In2GaAlSb2As2 (P1), 2 + 2 superlattice | PET-OMat-S (machine-learned potential) | K0: 46 GPa